Computed values

## α-cristobalite SiO2(101) with 4.9 single silanols per nm², etch step (*O)2SiCl2 + Cl2(g) → (*O)SiCl3 + *OCl (Cl2 breaking the Si-O back bond; once the site has reacted with 1 HCl), 1.63 nm² cell
transition-state theory on r2SCAN+rVV10 results
remark: this method missed its lab check on barriers; a lower path may exist
common logarithm of the rate in s⁻¹ per empty site for crossing the barrier from the gas at 1 Torr and 25 °C: -40.9
common logarithm of the rate in s⁻¹ per empty site for crossing the barrier from the gas at 1 Torr and 250 °C: -22.6
common logarithm of the rate in s⁻¹ per empty site for crossing the barrier from the gas at 1 Torr and 600 °C: -12.8
log₁₀[k(25 °C)/s⁻¹] for reaction from the adsorbed complex: -36.8
log₁₀[k(250 °C)/s⁻¹] for reaction from the adsorbed complex: -16.1
log₁₀[k(600 °C)/s⁻¹] for reaction from the adsorbed complex: -5.1

## (001)-oriented Si with an otherwise H-saturated 2×1 surface reconstruction, reaction GeH3SiH3(g) → GeH3* + SiH3* (dissociative adsorption) at the two atoms of one dimer (bare Si and bare Si), cell area 2.36 nm²
transition-state theory on HSE06-D3(BJ)//r2SCAN+rVV10 with a ωB97M-V cluster correction results
remark: r2SCAN+rVV10 missed its lab check on barriers; a lower path may exist
log_10 r for barrier crossing from the gas phase (r in s⁻¹ per unoccupied site, p = 1 Torr, T = 400 °C): -2.3
log_10 r for barrier crossing from the gas phase (r in s⁻¹ per unoccupied site, p = 1 Torr, T = 600 °C): -1.3
log_10 r for barrier crossing from the gas phase (r in s⁻¹ per unoccupied site, p = 1 Torr, T = 800 °C): -0.7
log_10 r for barrier crossing from the gas phase (r in s⁻¹ per unoccupied site, p = 1 Torr, T = 1000 °C): -0.2
log10(k_f/s⁻¹) at 400 °C starting from the adsorbed pre-reaction complex: 4.4
log10(k_f/s⁻¹) at 600 °C starting from the adsorbed pre-reaction complex: 6.3

## Ge(111), with one H on each top Ge atom, etch step (*Ge)3Ge(NH2) + H2O(g) → (*Ge)2Ge(NH2)(OH) + *GeH (H2O breaking the Ge-Ge back bond), 1.25 nm² cell
transition-state theory on HSE06-D3(BJ)//r2SCAN+rVV10 results
remark: r2SCAN+rVV10 missed its lab check on barriers
common logarithm of the rate in s⁻¹ per empty site for crossing the barrier from the gas at 1 Torr and 25 °C: -30.0
common logarithm of the rate in s⁻¹ per empty site for crossing the barrier from the gas at 1 Torr and 250 °C: -16.4
common logarithm of the rate in s⁻¹ per empty site for crossing the barrier from the gas at 1 Torr and 600 °C: -9.0
log₁₀[k(25 °C)/s⁻¹] for reaction from the adsorbed complex: -26.0
log₁₀[k(250 °C)/s⁻¹] for reaction from the adsorbed complex: -10.5
log₁₀[k(600 °C)/s⁻¹] for reaction from the adsorbed complex: -2.2